First-principles data

Within HSE06 hybrid DFT, CoFePd2 (#44) (on the lattice of Mn2FeCo) is found to have a calculated band gap of 0.00 eV.